First-principles data

Task: estimate the PBE result for C16 NiZr2 (biaxially strained by -1.6% in the (001) plane).
Answer: density of states N(E) averaged over approximately EF ± 0.2 eV 1.036 states/eV per atom, strain energy 5.622 meV atom⁻¹ and ⟨σ∥⟩ (tension positive) -3.005 GPa